First-principles data

crystal  symmetry  system  functional  density of states within about 0.2 eV of the Fermi level [states/eV per atom]
SnCd$_5$  R32  +2% equibiaxial strain in (0001), other strain components zero  DFT (LDA)  0.415